DFT results

β-Ga2O3/β-AlGaO3 on β-Ga2O3(001) / a dielectric-dependent hybrid with spin–orbit coupling / electron barrier from the first layer into the second 0.863 eV / calculated first layer's gap 5.04 eV / calculated second layer's gap 6.04 eV